First-principles data

Compound & Case & Method & Remark & Activation barrier relative to the adsorbed reactants [eV] & Transition-state energy relative to the separated reactants [eV] & Energy barrier for the reverse reaction [eV] & Overall Ea (max. rise from any state to a later state) [eV] \\
\hline
Si0.5Ge0.5(100)-(2×1), with one Cl on each dimer atom & etch step (*Ge)(*Si)GeCl2 + H(g) → (*Si)GeHCl2 + *Ge• (H• breaking the Ge-Ge back bond; once the site has reacted with 1 Cl2), at a site with one Ge that starts bonded to Cl at 2.18, Cl at 2.27, Si at 2.44 and Ge at 2.52 Å, whose 2.52 Å bond breaks, 1.22 nm² cell & RPBE//r²SCAN+rVV10 & r2SCAN+rVV10 missed its lab check on barriers; includes the strain of a crowded layer; one random arrangement of the alloy; other bonds change too; semilocal DFT tends to lower or remove radicals' barriers; the saddle may be that of another motion & 0.21 & 0.28 & 1.69 & 0.28 \\